Simulation summary

| compound | space group | system | theory | result |
|---|---|---|---|---|
| monoclinic Mn<sub>6</sub>Sn<sub>2</sub>CN | #12 | - | DFT (PBEsol) | volume per atom 12.2 Å³/atom |
| orthorhombic Hf<sub>3</sub>Zr<sub>2</sub>MnGaSb<sub>2</sub> | #38 | - | PBEsol+SOC | N(E) within ~0.4 eV of E<sub>F</sub> 0.621 states/eV per atom; largest single-site spin moment (m<sub>max</sub>) 3.523 μB; magnitude of the largest atomic orbital magnetic moment 0.027 μB |
| ZrTe2 | C2/m | (100) surface, 9.5 Å film | HSE06 hybrid DFT | calculated band gap E<sub>g</sub> 0.00 eV |
| Cs2Ga2As2O | - | (110) film, about 8 Å thick (on the ordered crystal's own axes), with Rb for the outermost Cs | HISS | calculated smallest valence-to-conduction band gap at the same k-point 2.277 eV |